DFT results

Calculations on the reaction Si-O + HBr → Si-Br + H-O of one molecule with one Si-O bond in Si4O5N2 in non-crystalline form (for one representative 1.66 Å Si–O bond, attacked Si coordinated by 3 O and 1 N, leaving O by 2 Si, Si–O–Si angle 93°) with transition-state theory on r2SCAN+rVV10 (remark: not checked against measurements; a learned potential made the glass; the attacked bond doesn't fully break; no tunnelling or back reaction) yield a log10 prefactor (s⁻¹, incl. ZPE term, 900 °C) of 13.1.
With transition-state theory on r2SCAN+rVV10, we obtain for the reaction Si-H + HBr → Si-Br + H2 of one molecule with one Si-H bond in hydrogenated amorphous SiC with 42 atomic percent hydrogen (simulated as Si40C44H60) (cleavage of one 1.49 Å bond chosen for a low-lying product, between an attacked Si bonded to 1 H and 3 C and a leaving H bonded to 1 Si) (remark: not checked against measurements; the glass is a bond-switching model; no tunnelling or back reaction) a log10 prefactor (s⁻¹, incl. ZPE term, 25 °C) of 13.1, a log10 of the rate constant in s⁻¹ from the pre-reaction complex at 400 °C of 9.8, a common logarithm of the rate per bond in s⁻¹ at sorption equilibrium with 1 bar of gas at 400 °C of 0.0, a log10 prefactor (s⁻¹, incl. ZPE term, 400 °C) of 13.1, a log10 of the rate constant in s⁻¹ from the pre-reaction complex at 900 °C of 11.2 and a common logarithm of the rate per bond in s⁻¹ at sorption equilibrium with 1 bar of gas at 900 °C of 2.5.
With transition-state theory on r2SCAN+rVV10, we obtain for the reaction Si-Si + H2 → Si-H + H-Si of one molecule with one Si-Si bond in Si52N56H16 model of Si-rich a-SiN:H with 13% hydrogen content (local environment of one typical 2.37 Å bond: 1 H, 2 N and 1 Si around the attacked Si, 2 N and 2 Si around the departing Si, with angles of 105°, 115° and 124° to the bond at the latter) (remark: not checked against measurements; the glass is a bond-switching model; other bonds change too; the highest of 2 saddles; rough, as the saddle's unstable mode wasn't resolved; a higher saddle may lie on the way; no tunnelling or back reaction) a log10 prefactor (s⁻¹, incl. ZPE term, 900 °C) of 13.1.
Calculations on the reaction In-O + NH3 → In-NH2 + H-O of one molecule with one In-O bond in InGaZnO4 in non-crystalline form (for a single typical 2.19 Å bond, target In 6-fold coordinated by O, leaving O 4-fold by In at 108°, 112° and 139° to the bond) with transition-state theory on r2SCAN+rVV10 (remark: not checked against measurements; a learned potential made the glass; the attacked bond doesn't fully break; no tunnelling or back reaction) yield a log10 prefactor (s⁻¹, incl. ZPE term, 25 °C) of 15.0, a log10 prefactor (s⁻¹, incl. ZPE term, 400 °C) of 13.9 and a log10 prefactor (s⁻¹, incl. ZPE term, 900 °C) of 13.5.
With transition-state theory on r2SCAN+rVV10, we obtain for the reaction Si-C + HBr → Si-Br + H-C of one molecule with one Si-C bond in amorphous organosilicate dielectric (SiCOH) with a CH2 bridge fraction of 0.25 (model composition Si32C16O48H32) (one bond chosen as representative, 1.84 Å long, coordination 3 O + 1 C at the attacked Si and 2 H + 2 Si at the leaving C, angles to the bond at that C 110°, 110°, 110°) (remark: not checked against measurements; the glass is a bond-switching model; no tunnelling or back reaction) a log10 prefactor (s⁻¹, incl. ZPE term, 900 °C) of 12.1.
Calculations on the reaction Ta-N + NH3 → Ta-NH2 + H-N of one molecule with one Ta-N bond in amorphous Ta3N5 (at one 2.06 Å bond picked as typical, with the attacked Ta bonded to 5 N, and the leaving N to 4 Ta at angles of 100°, 112° and 134° to the bond) with transition-state theory on r2SCAN+rVV10 (remark: not checked against measurements; a learned potential made the glass; other bonds change too; includes the molecule's move from another atom, where it may react more easily; the attacked bond doesn't fully break; no tunnelling or back reaction) yield a log10 prefactor (s⁻¹, incl. ZPE term, 25 °C) of 15.5, a log10 prefactor (s⁻¹, incl. ZPE term, 400 °C) of 14.1 and a log10 prefactor (s⁻¹, incl. ZPE term, 900 °C) of 13.6.
With transition-state theory on r2SCAN+rVV10, we obtain for the reaction Si-O + HBr → Si-Br + H-O of one molecule with one Si-O bond in OSG (SiCOH) with one methyl group per three Si atoms (modeled as Si30C10O55H30) (for one 1.65 Å Si–O bond selected for low transition-state energy, attacked Si coordinated by 3 O and 1 C, leaving O by 2 Si, Si–O–Si angle 122°) (remark: not checked against measurements; the glass is a bond-switching model; rough, as the saddle's unstable mode wasn't resolved; no tunnelling or back reaction) a log10 prefactor (s⁻¹, incl. ZPE term, 25 °C) of 10.5, a log10 of the rate constant in s⁻¹ from the pre-reaction complex at 400 °C of 2.4, a common logarithm of the rate per bond in s⁻¹ at sorption equilibrium with 1 bar of gas at 400 °C of -1.4, a log10 prefactor (s⁻¹, incl. ZPE term, 400 °C) of 11.2, a log10 of the rate constant in s⁻¹ from the pre-reaction complex at 900 °C of 6.3 and a common logarithm of the rate per bond in s⁻¹ at sorption equilibrium with 1 bar of gas at 900 °C of 1.5.
Calculations on the reaction Si-O + NH3 → Si-NH2 + H-O of one molecule with one Si-O bond in compacted amorphous SiO2 (a single typical 1.62 Å bond between the attacked Si (bound to 4 O) and the leaving O (bound to 2 Si, bond angle 137°)) with transition-state theory on r2SCAN+rVV10 (remark: not checked against measurements; the glass is a bond-switching model; other bonds change too; includes the molecule's move from another atom, where it may react more easily; the attacked bond doesn't fully break; no tunnelling or back reaction) yield a log10 prefactor (s⁻¹, incl. ZPE term, 25 °C) of 15.9, a log10 of the rate constant in s⁻¹ from the pre-reaction complex at 400 °C of -3.2, a log10 prefactor (s⁻¹, incl. ZPE term, 400 °C) of 14.4, a log10 of the rate constant in s⁻¹ from the pre-reaction complex at 900 °C of 3.9 and a log10 prefactor (s⁻¹, incl. ZPE term, 900 °C) of 14.0.
Calculations on the reaction Zn-O + H2 → Zn-H + H-O of one molecule with one Zn-O bond in amorphous ZnSnO3 (at one 2 Å bond picked for a low transition state, with the attacked Zn bonded to 4 O, and the leaving O to 1 Zn and 2 Sn at angles of 102° and 117° to the bond) with transition-state theory on r2SCAN+rVV10 (remark: not checked against measurements; a learned potential made the glass; other bonds change too; reducing the cations instead may be far more favourable; no tunnelling or back reaction) yield a log10 prefactor (s⁻¹, incl. ZPE term, 25 °C) of 14.0, a log10 prefactor (s⁻¹, incl. ZPE term, 400 °C) of 13.5 and a log10 prefactor (s⁻¹, incl. ZPE term, 900 °C) of 13.3.
With transition-state theory on r2SCAN+rVV10, we obtain for the reaction Si-O + HF → Si-F + H-O of one molecule with one Si-O bond in amorphous CaMgSi2O6 (at one 1.67 Å bond picked as typical, with the attacked Si bonded to 4 O, and the leaving O to 2 Si and 1 Ca at angles of 88° and 111° to the bond) (remark: not checked against measurements; a learned potential made the glass; other bonds change too; includes the molecule's move from another atom, where it may react more easily; rough, as the saddle's unstable mode wasn't resolved; no tunnelling or back reaction) a log10 prefactor (s⁻¹, incl. ZPE term, 25 °C) of 12.0, a log10 prefactor (s⁻¹, incl. ZPE term, 400 °C) of 12.4 and a log10 prefactor (s⁻¹, incl. ZPE term, 900 °C) of 12.6.
Calculations on the reaction Si-C + H2S → Si-SH + H-C of one molecule with one Si-C bond in amorphous Si40O40N18C10H14 cell representing SiOCN with 11 at.% H (single representative site, bond length 1.88 Å, nearest neighbors 2 O, 1 N and 1 C for the attacked Si and 2 H and 2 Si for the leaving C, whose other bonds lie at 106°, 106° and 129° to the breaking bond) with transition-state theory on r2SCAN+rVV10 (remark: not checked against measurements; the glass is a bond-switching model; no tunnelling or back reaction) yield a log10 prefactor (s⁻¹, incl. ZPE term, 25 °C) of 14.6, a log10 of the rate constant in s⁻¹ from the pre-reaction complex at 400 °C of -1.1, a common logarithm of the rate per bond in s⁻¹ at sorption equilibrium with 1 bar of gas at 400 °C of -13.1, a log10 prefactor (s⁻¹, incl. ZPE term, 400 °C) of 13.7, a log10 of the rate constant in s⁻¹ from the pre-reaction complex at 900 °C of 4.9 and a common logarithm of the rate per bond in s⁻¹ at sorption equilibrium with 1 bar of gas at 900 °C of -5.2.
Calculations on the reaction Ge-S + NH3 → Ge-NH2 + H-S of one molecule with one Ge-S bond in amorphous GeS2 (at one 2.15 Å bond picked for a low transition state, with the attacked Ge bonded to 3 S, and the leaving S to 2 Ge at an angle of 105° to the bond) with transition-state theory on r2SCAN+rVV10 (remark: not checked against measurements; a learned potential made the glass; the highest of 2 saddles; no tunnelling or back reaction) yield a log10 prefactor (s⁻¹, incl. ZPE term, 900 °C) of 13.7.
Calculations on the reaction Ti-O + CH3OH → Ti-OCH3 + H-O of one molecule with one Ti-O bond in amorphous TiO2 (at one 1.84 Å bond picked for a low transition state, with the attacked Ti bonded to 6 O, and the leaving O to 2 Ti at an angle of 101° to the bond) with transition-state theory on r2SCAN+rVV10 (remark: not checked against measurements; a learned potential made the glass; other bonds change too; no tunnelling or back reaction) yield a log10 prefactor (s⁻¹, incl. ZPE term, 25 °C) of 13.2, a log10 prefactor (s⁻¹, incl. ZPE term, 400 °C) of 13.1 and a log10 prefactor (s⁻¹, incl. ZPE term, 900 °C) of 13.1.
Calculations on the reaction Ge-O + HCl → Ge-Cl + H-O of one molecule with one Ge-O bond in GeO2 in non-crystalline form (a single typical 1.75 Å bond between the attacked Ge (bound to 4 O) and the leaving O (bound to 2 Ge, bond angle 126°)) with transition-state theory on r2SCAN+rVV10 (remark: not checked against measurements; a learned potential made the glass; the highest of 2 saddles; no tunnelling or back reaction) yield a log10 prefactor (s⁻¹, incl. ZPE term, 900 °C) of 12.1.
With transition-state theory on r2SCAN+rVV10, we obtain for the reaction Ta-O + H2S → Ta-SH + H-O of one molecule with one Ta-O bond in Ta2O5 in non-crystalline form (a single typical 1.9 Å bond between the attacked Ta (bound to 6 O) and the leaving O (bound to 2 Ta, bond angle 141°)) (remark: not checked against measurements; a learned potential made the glass; other bonds change too; the attacked bond doesn't fully break; no tunnelling or back reaction) a log10 prefactor (s⁻¹, incl. ZPE term, 25 °C) of 14.5, a log10 prefactor (s⁻¹, incl. ZPE term, 400 °C) of 13.7 and a log10 prefactor (s⁻¹, incl. ZPE term, 900 °C) of 13.5.
Calculations on the reaction La-O + NH3 → La-NH2 + H-O of one molecule with one La-O bond in La2O3 in non-crystalline form (for a single typical 2.36 Å bond, target La 6-fold coordinated by O, leaving O 4-fold by La at 100°, 120° and 133° to the bond) with transition-state theory on r2SCAN+rVV10 (remark: not checked against measurements; a learned potential made the glass; other bonds change too; includes the molecule's move from another atom, where it may react more easily; the attacked bond doesn't fully break; a higher saddle may lie on the way; no tunnelling or back reaction) yield a log10 prefactor (s⁻¹, incl. ZPE term, 25 °C) of 15.0, a log10 prefactor (s⁻¹, incl. ZPE term, 400 °C) of 13.9 and a log10 prefactor (s⁻¹, incl. ZPE term, 900 °C) of 13.6.